First-principles data

[PW91] CoFe (space group #67), (0 0 1) surface, thickness t = 7.9 Å: net magnetization = 2.18 μB per atom
[DFT (PBE)] FeRh, (110) film, about 10 Å thick, with In for the outermost Fe: net magnetization = 1.31 μB per atom
[DFT (r2SCAN)] ilmenite-type NiTiO₃, (0001) surface, thickness t = 9.2 Å: net magnetization = 0.40 μB per atom
[DFT (PBEsol)] CoF₂ (space group #136), (1 0 0) surface, thickness t = 4.6 Å: net magnetization = 1.00 μB per atom
[DFT (PBE)] IrCo, (001) film, about 9 Å thick ({311} on the underlying cubic axes), with Pt for the outermost Ir: net magnetization = 1.01 μB per atom
[DFT (PBE)] face-centered cubic Co: net magnetization = 1.62 μB per atom; vs measured: saturation moment per atom = 1.7 μB (close-packed cubic)
[r2SCAN+rVV10] VCrP2Se8 (space group C2): net magnetization = 0.42 μB per atom
[DFT (r2SCAN)] CoCu (space group #187): net magnetization = 0.89 μB per atom
[DFT (PBEsol)] Fe₂AlB₂ (space group #65), (1 0 0) surface, thickness t = 7.2 Å: net magnetization = 0.39 μB per atom
[DFT (r2SCAN)] HfMnGe (space group #189), (10-10) surface, thickness t = 11.3 Å: net magnetization = 0.91 μB per atom
[vdW-DF2] Mn₂CoPd (space group #123), (1 1 0) surface, thickness t = 6.2 Å: net magnetization = 2.22 μB per atom
[DFT (PBE)] L10 NiPd: net magnetization = 0.52 μB per atom
[optB88-vdW] VSe₂ (space group #164), atomically thin sheet, 1 ML: net magnetization = 0.16 μB per atom
[hybrid DFT (HSE06)] NbN, (10-10) slab, thickness ≈ 10 Å, Mo substituted for the outermost Nb: net magnetization = 0.17 μB per atom
[DFT (PBEsol)] Co₂PdNi (space group #47): net magnetization = 1.13 μB per atom
[DFT (PBEsol)] MnBi (space group P63/mmc): net magnetization = 1.74 μB per atom; vs measured: saturation moment per atom = 1.92 μB (NiAs type, low-temperature phase)
[rSCAN] FeCo₃, (001) slab, approximately 8 Å thick, {111} in cubic notation: net magnetization = 2.03 μB per atom
[DFT (PBE)] VCoCuAl (space group #99), (1 1 0) surface, thickness t = 3.9 Å: net magnetization = 0.00 μB per atom
[DFT (r2SCAN)] PtNi₃ (space group #12): net magnetization = 0.71 μB per atom; vs measured: Ni0.75Pt0.25 (alloy): saturation moment per atom = 0.44 μB
[WC] Ru2FeSn (space group Fm-3m), (110) surface, 8.7 Å film: net magnetization = 0.90 μB per atom
[DFT (PBEsol)] AgCu, (001) film, about 9 Å thick, with Ni for the outermost Ag: net magnetization = 0.01 μB per atom
[DFT (PBE)] Fe₂RhCo (space group #63), (0 0 1) surface, thickness t = 6.2 Å: net magnetization = 2.16 μB per atom
[DFT (PBE)] orthorhombic YCrO₃, (1 0 0) surface, thickness t = 8.4 Å (remark: not the ground state): net magnetization = 0.60 μB per atom
[DFT (PBE)] TiTaO₄ (space group #119), (1 0 0) surface, thickness t = 7.9 Å: net magnetization = 0.06 μB per atom